With rev-vdW-DF2, we obtain for the reaction Ir(acac)3(g) + 18 HCOOH(g) → Ir(s) + 33 CO(g) + 39/2 H2(g) + 9 H2O(g) (acac: acetylacetonate) (remark: this method missed its lab check, putting depositions too far uphill) an E_elec(products) − E_elec(reactants) of 38.11 eV, a thermodynamic driving force as ΔG of reaction at 200 °C, each gas at 1 bar of 3.18 eV, a thermodynamic driving force as ΔG of reaction at 300 °C, each gas at 1 bar of -2.85 eV and a thermodynamic driving force as ΔG of reaction at 400 °C, each gas at 1 bar of -8.89 eV. Calculations on a Ga_Sb center in GaSb (gallium(III) antimonide) (net spin moment: 0 μB for charge 0, 1 μB for charge -1) with HSE06 (remark: the spin is unsure; depends on the cell's size; such energies were too low in their lab check) yield an E_em for electron capture at q = 0 (vertical, if radiative) of 0.65 eV, an E_abs for electron photoemission to the conduction band from q = -1 (vertical) of 0.70 eV, a vertical photoluminescence energy for hole capture at charge -1 of 0.07 eV and a vertical excitation energy from the VBM to the defect level, initial charge state 0 of 0.12 eV.